First-principles data

Crystal & Space group & Case & Functional & Remark & Result \\
\hline
LuCoH3 & Cmcm & - & DFT-HSE06 & - & density of states within about 0.4 eV of the Fermi energy 0.099 states/eV per atom \\
U$_{2}$RhSi$_{3}$ & P6/mmm & - & DFT-HSE06 & - & density of states within about 0.4 eV of the Fermi energy 0.397 states/eV per atom; electron spin polarization in an energy window around E$_{F}$ 18.12 %; maximum local spin moment 2.135 μ_B \\
Pt$_{9}$Ag$_{5}$Au & Cm & - & DFT-PBEsol & - & density of states within about 0.4 eV of the Fermi energy 0.848 states/eV per atom; formation energy referenced to the R$\bar{3}$m phases of Pt$_{3}$Au$_{2}$ and Pt$_{3}$Ag$_{2}$ -4.819 meV/atom \\
La3Y5S8 & R-3m & neutral La vacancy, 32-atom cell & DFT (LDA) & - & density of states within about 0.4 eV of the Fermi energy 0.448 states/eV per atom \\
BaCuAlSi2 & I-4m2 & As substituting for Si, 1 in 10 & DFT-r2SCAN & - & density of states within about 0.4 eV of the Fermi energy 0.297 states/eV per atom \\
Fe$_{13}$Ge$_{3}$ & Pm$\bar{3}$m & $\mathrm{Ir_{Fe}}$ defect (site 2 of 4), 1 in 26 & DFT-r2SCAN & - & density of states within about 0.4 eV of the Fermi energy 0.664 states/eV per atom; electron spin polarization in an energy window around E$_{F}$ -44.52 %; net μ$_{spin}$ per cell 64.77 μ_B; maximum local spin moment 2.869 μ_B \\
MoN (molybdenum mononitride) & P6$_{3}$/mmc & $\mathrm{Na_{Mo}}$ defect (site 1 of 2), 6.25% Na & DFT-HSE06 & - & density of states within about 0.4 eV of the Fermi energy 0.276 states/eV per atom \\
Pd$_{4}$PtTe & C2/m & - & DFT-PBEsol & - & density of states within about 0.4 eV of the Fermi energy 0.840 states/eV per atom; G$_{H}$ 34.82 GPa; Young's modulus E in the Hill approximation 98.41 GPa; highest Gamma-point phonon wavenumber of the calculated cell 199.1 1/cm; Voigt-Reuss-Hill Poisson ratio ν$_{VRH}$ 0.413; longitudinal wave speed c$_{L}$ in a polycrystal 4.211 km/s \\
ZrTi$_{2}$NiSi$_{4}$ & Pm & vanadium replacing Zr, 1 in 4 & DFT-r2SCAN & doubtful: the average over energy may be far from the value at the Fermi level itself, and can even change the other way & density of states within about 0.4 eV of the Fermi energy 0.527 states/eV per atom \\
BaAlGe & P6$_{3}$/mmc & - & HISS & - & density of states within about 0.4 eV of the Fermi energy 0.396 states/eV per atom \\
Ta$_{11}$Nb & C2/m & neutral $\mathrm{Vac_{Ta}}$ defect (site 3 of 5), 36-atom cell & DFT-r2SCAN & - & density of states within about 0.4 eV of the Fermi energy 1.236 states/eV per atom \\
TiMoS$_{2}$Se$_{2}$ & P3m1 & neutral $\mathrm{F_{i}}$ defect, 24-atom cell & EV93 & doubtful: the cell, or its vacuum, may be too small for this result & density of states within about 0.4 eV of the Fermi energy 0.216 states/eV per atom \\